Computed values

Formula	Symmetry	Method	Remark	E_g^dir − E_g (DD-r2SCANH) [eV]
Al1 In1 Te3	Cc	DD-r2SCANH with spin-orbit coupling	-	0.25
Be1 Cu1 In1 Se4 Zn1	I-4	DD-r2SCANH with spin-orbit coupling	-	0.00
Cu3 S1 Ta1 Te3	R3m	DD-r2SCANH with spin-orbit coupling	-	0.72
Cd2O(OH)2	P-3m1	DD-r2SCANH with spin-orbit coupling	-	0.00
As1 Be1 Ge1 P1	Cc	DD-r2SCANH with spin-orbit coupling	-	0.41
CaZrGeO5	P-1	DD-r2SCANH with spin-orbit coupling	-	0.00
Mg3 Mo1 N4	Pmn2_1	DD-r2SCANH with spin-orbit coupling	-	0.06
alpha-zinc diphosphide	P4_32_12	DD-r2SCANH with spin-orbit coupling	-	0.12
Mg2CdSe3	Cc	DD-r2SCANH with spin-orbit coupling	-	0.00
Ge1 Se4 Zn2	I-42m	DD-r2SCANH with spin-orbit coupling	-	0.00
Ba6 O8 Zr1	Fm-3m	DD-r2SCANH with spin-orbit coupling	-	0.00
hafnia	Pbcn	DD-r2SCANH with spin-orbit coupling	-	0.04
orthorhombic MgSiN2	Pna21	DD-r2SCANH	-	0.45
sodium tungstate	Fd-3m	DD-r2SCANH with spin-orbit coupling	-	0.00
MgZr(BO3)2	R-3	DD-r2SCANH with spin-orbit coupling	-	0.10
Cu2 Si1 Te4 Zn1	I-4	DD-r2SCANH with spin-orbit coupling	-	0.17
K2 Nd1 O15 P5	Cc	DD-r2SCANH	4f levels left out	0.05
Mg2 N3 Nb1	C2/c	DD-r2SCANH with spin-orbit coupling	-	0.70
K2BeSe2	Ibam	DD-r2SCANH with spin-orbit coupling	-	0.09
O2 Sc2 Se1	P6_3/mmc	DD-r2SCANH with spin-orbit coupling	-	0.70
HfZrO4	P21/c	DD-r2SCANH with spin-orbit coupling	-	0.00
DyNbO4	I41/amd	DD-r2SCANH	4f levels left out	0.00
RbCaSb	P4/nmm	DD-r2SCANH with spin-orbit coupling	-	0.05
H4 Se1 Tb2	R-3m	DD-r2SCANH	4f levels left out	0.25